Calculations on a surface Ru atom (bonded to 2 H and 9 Ru; level with the adsorbate-free surface's top heavy atom; one of 3 alike) beside reacted Ta(NtBu)(NEt2)3 (turned into C16H40N4Ta (with H from the slab, with no bond to the surface)) on Ru(0001) fully covered with fcc-site H (at a coverage of 0.63/nm²) with r²SCAN ΔSCF on r²SCAN+rVV10 geometries (remark: its lab check passed, but had no case like this; other products may be lower) yield a binding energy of the Ru 3d5/2 photoemission line (zero at the Fermi level, calibrated using one measured line) of 279.71 eV, a Ru 3d5/2 binding energy shift relative to the substrate peak of -0.28 eV, a Ru 3d5/2 core-level shift excluding final-state screening, relative to the same line of the substrate of -0.20 eV and a core-hole screening contribution to the Ru 3d5/2 BE shift relative to the substrate signal of -0.08 eV.
Calculations on a Ru atom (bonded to 10 C) of intact adsorbed Ru(EtCp)2 on monoclinic HfO₂ with a fluorinated (001) face carrying bridging fluorine at an areal density of 7.6 nm⁻² (at a coverage of 0.95/nm²) with HSE06 ΔSCF on r²SCAN+rVV10 geometries (remark: its lab check passed, but had no case like this; one of several forms of this termination; the surface is metastable, as it has a lower form; its calibration, in a metal, may not carry over; less sure for a transition metal in a compound) yield a Ru 3d5/2 core-level binding energy (CLBE, from the surface's pre-adsorption vacuum level, aligned to one measured peak) of 285.55 eV.